crystal; space group; functional; result
BiLa4Sn2; I-42d; DFT (r2SCAN); "mean Bader basin volume (La) 26.6 Å³; mean Bader basin volume (Sn) 44.2 Å³; mean Bader basin volume (Bi) 44.9 Å³"
Ge2Hf6Ni; P-62m; DFT (r2SCAN); "mean Bader basin volume (Hf) 17.1 Å³; mean Bader basin volume (Ni) 19.8 Å³; mean Bader basin volume (Ge) 24.1 Å³"
Au5Ga2Sn2; C2/m; DFT (r2SCAN); "mean Bader basin volume (Au) 24.6 Å³; mean Bader basin volume (Ga) 14.7 Å³; mean Bader basin volume (Sn) 21.2 Å³"
antifluorite K2ReBr6; Fm-3m; r²SCAN+rVV10; "mean Bader basin volume (K) 22.8 Å³; mean Bader basin volume (Re) 14.8 Å³; mean Bader basin volume (Br) 35.5 Å³"
AgBr6Cl2Fe2; P-1; r²SCAN+U+rVV10; "mean Bader basin volume (Ag) 17.9 Å³; mean Bader basin volume (Fe) 12.3 Å³; mean Bader basin volume (Br) 35.2 Å³; mean Bader basin volume (Cl) 34.3 Å³"
Br3Ga; P21/c; r²SCAN+rVV10; "mean Bader basin volume (Ga) 13.2 Å³; mean Bader basin volume (Br) 37.7 Å³"
C8H20F6N4O6PRh2; P-1; r²SCAN+rVV10; "mean Bader basin volume (N) 14.2 Å³; mean Bader basin volume (H) 4.8 Å³; mean Bader basin volume (Rh) 13.0 Å³; mean Bader basin volume (C) 8.1 Å³; mean Bader basin volume (P) 2.1 Å³; mean Bader basin volume (O) 15.2 Å³"
Cl6CsTlV; C2; r²SCAN+U+rVV10; "mean Bader basin volume (Cs) 39.3 Å³; mean Bader basin volume (Tl) 31.8 Å³; mean Bader basin volume (V) 8.4 Å³; mean Bader basin volume (Cl) 31.2 Å³"
Ac4Ir2S; R-3m; r²SCAN+rVV10; "mean Bader basin volume (Ac) 31.6 Å³; mean Bader basin volume (Ir) 34.7 Å³; mean Bader basin volume (S) 32.3 Å³"
Au7Sn2Ge2; C2/m; DFT (r2SCAN); "mean Bader basin volume (Au) 21.6 Å³; mean Bader basin volume (Sn) 20.8 Å³; mean Bader basin volume (Ge) 16.7 Å³"
CoHfTe2; Cmce; r²SCAN+rVV10; "mean Bader basin volume (Co) 13.4 Å³; mean Bader basin volume (Hf) 14.2 Å³; mean Bader basin volume (Te) 34.3 Å³"
K3O5RbSb2; Cm; DFT (r2SCAN); "mean Bader basin volume (Rb) 27.4 Å³; mean Bader basin volume (K) 20.6 Å³; mean Bader basin volume (Sb) 28.1 Å³; mean Bader basin volume (O) 19.0 Å³"
Y3Pt3Al8; C2/m; DFT (r2SCAN); "mean Bader basin volume (Y) 15.4 Å³; mean Bader basin volume (Pt) 34.9 Å³; mean Bader basin volume (Al) 13.0 Å³"
Sc5TiPt6; Immm; DFT (r2SCAN); "mean Bader basin volume (Sc) 10.2 Å³; mean Bader basin volume (Ti) 9.2 Å³; mean Bader basin volume (Pt) 24.9 Å³"
Ga2Ge2O7; C2/m; DFT (r2SCAN); "mean Bader basin volume (Ga) 7.7 Å³; mean Bader basin volume (Ge) 6.9 Å³; mean Bader basin volume (O) 13.5 Å³"
C5H12N8O8; I-4; r²SCAN+rVV10; "mean Bader basin volume (C) 7.1 Å³; mean Bader basin volume (H) 4.2 Å³; mean Bader basin volume (O) 14.6 Å³; mean Bader basin volume (N) 8.7 Å³"
Al5Ca4SnSr; P-6m2; DFT (r2SCAN); "mean Bader basin volume (Sr) 20.9 Å³; mean Bader basin volume (Ca) 16.6 Å³; mean Bader basin volume (Al) 28.2 Å³; mean Bader basin volume (Sn) 59.2 Å³"
As2BaV2; I4/mmm; DFT (r2SCAN); "mean Bader basin volume (Ba) 26.5 Å³; mean Bader basin volume (V) 13.1 Å³; mean Bader basin volume (As) 29.3 Å³"
CoTaV; Amm2; DFT (r2SCAN); "mean Bader basin volume (Ta) 16.1 Å³; mean Bader basin volume (V) 11.4 Å³; mean Bader basin volume (Co) 13.9 Å³"
CaIn2Rh2; P4/mbm; DFT (r2SCAN); "mean Bader basin volume (Ca) 13.7 Å³; mean Bader basin volume (Rh) 22.8 Å³; mean Bader basin volume (In) 18.0 Å³"
CoHf2Sc; Cmcm; DFT (r2SCAN); "mean Bader basin volume (Sc) 13.1 Å³; mean Bader basin volume (Hf) 20.7 Å³; mean Bader basin volume (Co) 23.7 Å³"
F6SnZn; Fm-3m; DFT (r2SCAN); "mean Bader basin volume (Zn) 8.3 Å³; mean Bader basin volume (Sn) 9.2 Å³; mean Bader basin volume (F) 15.9 Å³"
CLa2MnZn; P4/mmm; DFT (r2SCAN); "mean Bader basin volume (La) 24.0 Å³; mean Bader basin volume (Mn) 19.2 Å³; mean Bader basin volume (Zn) 29.2 Å³; mean Bader basin volume (C) 15.4 Å³"
Ca2GaZn3; Cm; DFT (r2SCAN); "mean Bader basin volume (Ca) 14.5 Å³; mean Bader basin volume (Zn) 23.2 Å³; mean Bader basin volume (Ga) 25.9 Å³"
AlRhZn2; I-4m2; DFT (r2SCAN); "mean Bader basin volume (Rh) 20.8 Å³; mean Bader basin volume (Zn) 13.0 Å³; mean Bader basin volume (Al) 7.8 Å³"
Ga2I6InNp; R3; r²SCAN+U; "mean Bader basin volume (In) 33.6 Å³; mean Bader basin volume (Ga) 25.5 Å³; mean Bader basin volume (Np) 24.0 Å³; mean Bader basin volume (I) 53.0 Å³"
CoNiPd2; P-1; DFT (r2SCAN); "mean Bader basin volume (Co) 10.7 Å³; mean Bader basin volume (Ni) 11.0 Å³; mean Bader basin volume (Pd) 15.3 Å³"
O6Pb3Pu; R-3; r²SCAN+U; "mean Bader basin volume (Pb) 23.2 Å³; mean Bader basin volume (Pu) 14.0 Å³; mean Bader basin volume (O) 14.8 Å³"
BeRe2O8; P-3m1; r²SCAN+rVV10; "mean Bader basin volume (Be) 1.4 Å³; mean Bader basin volume (Re) 11.2 Å³; mean Bader basin volume (O) 15.4 Å³"
BaLi2O7V2; R32; DFT (r2SCAN); "mean Bader basin volume (Li) 3.5 Å³; mean Bader basin volume (Ba) 25.9 Å³; mean Bader basin volume (V) 7.8 Å³; mean Bader basin volume (O) 19.7 Å³"
C17H17BrClNO3; P-1; r²SCAN+rVV10; "mean Bader basin volume (C) 9.6 Å³; mean Bader basin volume (H) 6.1 Å³; mean Bader basin volume (O) 15.9 Å³; mean Bader basin volume (N) 13.4 Å³; mean Bader basin volume (Br) 35.0 Å³; mean Bader basin volume (Cl) 30.6 Å³"
Ga6SnZn; P-1; DFT (r2SCAN); "mean Bader basin volume (Zn) 16.0 Å³; mean Bader basin volume (Ga) 18.9 Å³; mean Bader basin volume (Sn) 24.8 Å³"